Calculated properties

r2SCAN+rVV10 with HSE06 band edges run on cadmium telluride, Pt_i (remark: a lower state may be missing; spin-orbit coupling matters here, and is left out; less sure for a partly filled d or f shell) finished: (+1/0) CTL above the VBM = 0.45 eV, (+1/0) CTL below the CBM = 1.13 eV
HISS run on 4H-silicon carbide, (B_C + V_Si) complex, on the hexagonal site of Si and the quasi-cubic site of C, net spin 1 μB at charge +2 and 0 μB at charge +1, in a metastable form at charge +1 (remark: it has rearranged away from the named sites; a lower state was found; one charge is never the lowest (negative U); the same atoms are lower as another defect; this method missed its lab check) finished: (+2/+1) CTL above the VBM = 1.72 eV, (+2/+1) CTL below the CBM = 1.96 eV
HSE06 run on gallium arsenide, (V_Ga + H_i) complex, net spin 2 μB at charge 0 and 1 μB at charge -1 (remark: the spin is unsure) finished: (0/-1) CTL above the VBM = 0.16 eV, (0/-1) CTL below the CBM = 1.20 eV
r2SCAN+rVV10 with HSE06 band edges run on Ge4SeS3 (space group No. 2), O_Se, an ordered alloy (remark: a charge may not be stable) finished: (0/-2) CTL above the VBM = 1.57 eV, (0/-2) CTL below the CBM = 0.05 eV
r2SCAN with HSE06 band edges + a polaron self-interaction correction run on cubic dysprosium oxide, Ba_Dy, on the 8a site with 6 O neighbours at a mean 2.28 Å (remark: a charge may not be stable; the host's gap may be too narrow; the carriers probably lie mostly on the host's atoms; this method missed its lab check; 4f levels left out) finished: (0/-1) CTL above the VBM = 1.11 eV, (0/-1) CTL below the CBM = 4.34 eV
HSE06 run on C (space group Fd-3m), Be on C's site next to a vacancy of C, net spin 1 μB at charge +1 and 0 μB at charge 0 finished: (+1/0) CTL above the VBM = 0.05 eV, (+1/0) CTL below the CBM = 5.24 eV
G₀W₀@r2SCAN + r2SCAN relaxation energies run on magnesium zinc oxide (MgZnO2) (space group No. 26), Sn_Mg, an ordered alloy (remark: an unsure finite-size correction; a charge may not be stable; the host's gap may be too narrow; not converged with the cell's size; not checked against measurements) finished: (+2/+1) CTL above the VBM = 3.27 eV
HISS run on rutile SnO2 (space group P42/mnm), N on O's site, net spin 1 μB at charge +4 and 2 μB at charge +3, in a metastable form at charge +3 (remark: it has rearranged away from the named sites; the same atoms are lower as another defect; one charge is never the lowest (negative U); this method missed its lab check) finished: (+4/+3) CTL above the VBM = 3.07 eV, (+4/+3) CTL below the CBM = 0.98 eV
HSE06 run on alpha-alumina (space group No. 167), (C_Al + V_O) complex, net spin 1 μB at charge -2 and 0 μB at charge -3, in a metastable form at charge -2 (remark: it has rearranged away from the named sites; the same atoms are lower as another defect; one charge is never the lowest (negative U)) finished: (-2/-3) CTL above the VBM = 2.77 eV, (-2/-3) CTL below the CBM = 5.34 eV
rev-vdW-DF2 run on isolated Sb adatom on an unsupported 1T-ZrS2 monolayer (remark: such values missed their lab check) finished: (0/-1) CTL above the VBM = 1.17 eV, (0/-1) CTL below the CBM = -0.03 eV, vacuum-aligned ε(0/-1) = -5.42 eV
G₀W₀@r2SCAN + r2SCAN relaxation energies run on magnesium zinc selenide (MgZn3Se4) (space group No. 215), Ge_Mg, an ordered alloy (remark: the host's gap may be too narrow; not converged with the cell's size; not checked against measurements) finished: (+2/+1) CTL above the VBM = 1.54 eV, (+1/0) CTL above the VBM = 1.71 eV
HSE06 on r2SCAN geometries run on an extra Co atom in organosilicate glass (SiCOH) with one methyl group to three Si, mean over cells' lowest sites (remark: not checked against measurements; the glass is a bond-switching model) finished: (+2/+1) CTL above the VBM = 2.44 eV, (+1/0) CTL above the VBM = 4.63 eV, (0/-1) CTL above the VBM = 5.76 eV
DD-r2SCAN run on alpha-quartz silica, (C_Si + Ga_Si) complex, in its lowest form at each charge (remark: its two charges lie on unlike sites or axes; not checked against measurements) finished: (0/-1) CTL above the VBM = 3.98 eV, pressure coefficient of the (0/-1) transition level relative to the valence band maximum = -111 meV/GPa, pressure coefficient of EC − ε(0/-1) = 240 meV/GPa
HSE06 run on monoclinic hafnium oxide, (W_Hf + H_i) complex, net spin 2 μB at charge -1 and 1 μB at charge -2, in a metastable form at charge -2 finished: (-1/-2) CTL above the VBM = 5.58 eV, (-1/-2) CTL below the CBM = 0.14 eV
DD-PBE0 on r2SCAN geometries run on an extra Ni atom in amorphous ZnSnO3, mean over cells' lowest sites (remark: not checked against measurements; a learned potential made the glass; charge or spin leaves the guest in some cells) finished: (+3/+2) CTL above the VBM = 0.68 eV
HSE06 run on hexagonal lanthanum oxide (space group No. 164), Cu_La (remark: not converged with the cell's size; less sure for a partly filled d or f shell; r2SCAN misplaces the host's 4f levels; the carriers may be the host's own; a charge may not be stable; the host's gap may be too narrow; this method missed its lab check) finished: (+4/+3) CTL above the VBM = 0.32 eV, (+4/+3) CTL below the CBM = 4.91 eV
HSE06 run on HfZrO4 (space group P21), Be on Hf's site, an ordered alloy (remark: the host's gap may be too narrow) finished: (0/-2) CTL above the VBM = 1.60 eV, (0/-2) CTL below the CBM = 4.13 eV
DD-r2SCAN run on zinc-blende GaP (space group F-43m), N on P's site next to a vacancy of Ga, in its lowest form at each charge (remark: not checked against measurements) finished: (-2/-3) CTL above the VBM = 1.12 eV, pressure coefficient of the (-2/-3) transition level relative to the valence band maximum = -6 meV/GPa, pressure coefficient of EC − ε(-2/-3) = -12 meV/GPa
HSE06 run on Hf_Mo with adjacent adsorbed H in monolayer 2H-MoTe2 without substrate (remark: the same atoms are lower as another defect; such values missed their lab check) finished: (+1/0) CTL above the VBM = -0.09 eV, (+1/0) CTL below the CBM = 1.66 eV, vacuum-aligned ε(+1/0) = -5.31 eV, (0/-1) CTL above the VBM = 0.62 eV, (0/-1) CTL below the CBM = 0.95 eV, vacuum-aligned ε(0/-1) = -4.60 eV
HSE06 run on cubic Sc2O3 (space group Ia-3), N on O's site, net spin 1 μB at charge +2 and 0 μB at charge +1 finished: (+2/+1) CTL above the VBM = 1.87 eV, (+2/+1) CTL below the CBM = 3.83 eV
r2SCAN+rVV10 run on double Cl substitution at adjacent upper and lower Se sites of an isolated 2H-WSe2 monolayer (remark: such values missed their lab check) finished: (0/-1) CTL above the VBM = 1.64 eV, (0/-1) CTL below the CBM = 0.06 eV, vacuum-aligned ε(0/-1) = -3.71 eV
dielectric-dependent range-separated hybrid r2SCAN run on substrate-free 1L 2H-MoS2 with one As adatom (remark: the same atoms are lower as another defect; such values missed their lab check) finished: (+1/0) CTL above the VBM = 1.00 eV, (+1/0) CTL below the CBM = 1.75 eV, vacuum-aligned ε(+1/0) = -5.65 eV, (0/-1) CTL above the VBM = 2.35 eV, (0/-1) CTL below the CBM = 0.40 eV, vacuum-aligned ε(0/-1) = -4.31 eV
r2SCAN run on an extra Ir atom in amorphous InGaZnO4, mean over cells' lowest sites (remark: not checked against measurements; a learned potential made the glass; charge or spin leaves the guest in some cells; a charge between them is left out, as it didn't stay on the guest; inside a band) finished: (+3/-1) CTL above the VBM = 1.55 eV
HSE06 run on anosovite-type tantalum(V) nitride, Au_Ta, on the 8f site with 6 N neighbours at a mean 2.09 Å (remark: spin-orbit coupling matters here, and is left out; less sure for a partly filled d or f shell) finished: (0/-2) CTL above the VBM = 1.25 eV, (0/-2) CTL below the CBM = 1.02 eV, (-2/-4) CTL above the VBM = 1.53 eV, (-2/-4) CTL below the CBM = 0.74 eV